r2SCAN+rVV10 predicts that a C atom (in C8H21N2Si; bonded to N and 3 C; one of 2 alike) of reacted SiH2(NHtBu)2 (split into C8H21N2Si (on O) and H (on Mo)) on Mo(110), with half a layer of O in threefold hollows (2×1) (coverage 0.55 per nm²) (remark: other products may be lower) has a bond length C-N of 1.48 Å, a bond length C-C of 1.53 Å and a height above the adsorbate-free surface's top heavy atom of 3.3 Å.
r2SCAN+rVV10 gives a C atom (in C12H30N4W; bonded to N and 3 C; one of 2 alike) of reacted W(NtBu)2(NMe2)2 (split into C10H24N3W (on N and Ta) and C2H6N (on Ta)) on TaN(100) (cubic, clean, distorted) (adsorbed at an areal density of 0.65/nm²) (remark: the thin slab distorts; the surface is metastable, as it has a lower form; other products may be lower) a bond length C-N of 1.48 Å, a shortest bond length C-C of 1.53 Å, a longest bond length C-C of 1.54 Å and a height above the adsorbate-free surface's top heavy atom of 2.7 Å.
r2SCAN+rVV10 gives a C atom (bonded to N and 2 C; one of 2 alike) of intact adsorbed benzotriazole on pristine (-111) facet of m-HfO2 (adsorbed at an areal density of 0.76/nm²) (remark: at best metastable, as a reacted form is lower) a bond length C-N of 1.37 Å, a shortest bond length C-C of 1.40 Å, a longest bond length C-C of 1.41 Å and a height above the adsorbate-free surface's top heavy atom of 1.8 Å.
r2SCAN+rVV10 predicts that a C atom (in a molecule with no bond to the surface; bonded to N and 3 C; one of 2 alike) of intact adsorbed W(NtBu)2(NMe2)2 on (101)-oriented α-cristobalite SiO2 with surface concentrations of 2.4 × 10¹⁴ OSi(CH3)3/cm² and 2.4 × 10¹⁴ OH/cm² (adsorbed at an areal density of 0.61/nm²) (remark: one of several forms of this termination) has a bond length C-N of 1.43 Å, a bond length C-C of 1.53 Å and a height above the adsorbate-free surface's top heavy atom of 3.9 Å.
HSE06 at r2SCAN's lattice predicts that C on N's site next to Sc on Al's site in wurtzite AlN in P63mc (charge +3, C1 symmetry) has a bond length C-N (at the defect) of 1.364 Å.